PET-OMAD-S (machine-learned potential) run on monoclinic Ca6SeTeS4 (space group No. 5) finished: formation energy from the elements = -2.1 eV/atom
RPA@r²SCAN run on Ru2GeSi (space group Fm-3m) finished: formation energy from the elements = -0.4 eV/atom